## ZrHf5N6 (P-6m2, no. 187), -3.6% biaxial strain in the (11-20) plane
RPBE results
calculated band gap: 0.00 eV

## FeCo2Ni (P-6m2)
DFT (PBEsol) results
volume: 10.5 Å³ per atom

## VMoSe4 (P-6m2, no. 187)
r2SCAN+rVV10 results
remark: doubtful: so small a gap may close between the k-points
calculated band gap: 0.09 eV

## Hf3ZrSi4 (Pm, no. 6), at 2 GPa
PET-MAD-S 1.6 (machine-learned potential) results
volume: 16.9 Å³ per atom

## ZrN (P63/mmc)
r2SCAN meta-GGA results
density of states within about 0.2 eV of the Fermi level: 0.296 states/eV per atom
mean Fermi velocity: 6.317 10⁵ m/s

## WMoO6 (P21)
DFT (PBE) results
remark: doubtful
mean electron effective mass: 0.52 electron masses

## ZnPbSSe (P6_3mc, no. 186)
rev-vdW-DF2 results
formation energy: -0.57 eV per atom

## Ni2PtCo3Fe2 (Pmmm, no. 47), -2% biaxial strain in the (001) plane
DFT (PBEsol) results
calculated band gap: 0.00 eV

## SnZr2CGe2 (P3m1)
rev-vdW-DF2 results
volume: 21.8 Å³ per atom

## Mg3P2 (P-3m1, no. 164)
PBEsol+D3(BJ) results
formation energy: -0.66 eV per atom
lab value: Mg3P2 (Ia-3): formation enthalpy -464 kJ/mol, or -0.962 eV/atom (298 K)

## WMgCd2O6 (I4/m, no. 87), on the lattice of Sr2MgWO6
LDA+U results
calculated band gap: 1.54 eV

## CuAgLi4As2 (R3m, no. 160)
HSE06 hybrid DFT results
calculated smallest direct gap: 0.686 eV

## PdCo2RuSi8 (P4/mmm, no. 123), at 2 GPa
DFT (PBE) results
volume: 14.0 Å³ per atom

## Zn2CdTe3 (I-4m2, no. 119), +4.5% shear strain between [001] and [110]
DFT (PBE) results
energy relative to the unstrained cell: 4.887 meV/atom
shear stress: 1.100 GPa

## TiNiSi4 (P4/mmm), on the lattice of CoNiSi4
DFT-LDA results
density of states within about 0.2 eV of the Fermi level: 0.363 states/eV per atom

## Ga2InAs2Sb (I-4m2, no. 119)
DFT (PBEsol) results
lattice constant a: 4.214 Å
lattice constant c: 17.88 Å
density: 5.500 g/cm³
mean distance to the nearest neighbour: 2.540 Å
shortest distance from Sb to its first shell of neighbours: 2.621 Å
longest distance from Sb to its first shell of neighbours: 2.621 Å